DFT results

* Nd3NSe3 in Pnma: r²SCAN+rVV10 (remark: 4f moments left out) total magnetic moment per atom 0.00 μ_B/atom
* NaMn2Mo2O10H3 in C2/m: r²SCAN+U total magnetic moment per atom 0.00 μ_B/atom
* ullmannite-type IrSbS: r²SCAN+rVV10 total magnetic moment per atom 0.00 μ_B/atom
* barium yttrium oxide (BaY2O4) in Pnma: r²SCANh total magnetic moment per atom 0.00 μ_B/atom
* K4Fe2O5 in P21/c: r2SCAN total magnetic moment per atom 0.00 μ_B/atom
* eulytine (bismuth orthosilicate): r²SCAN+rVV10 total magnetic moment per atom 0.00 μ_B/atom
* Cd2GeSe4 in I-42m: HSE06 total magnetic moment per atom 0.00 μ_B/atom
* Pa2Pd2Sn in Cmmm: r2SCAN total magnetic moment per atom 0.00 μ_B/atom